Simulation summary

HfZrTa2Si2, (100) film, about 8 Å thick, with V for the outermost Ta / PBEsol / work function 4.2 eV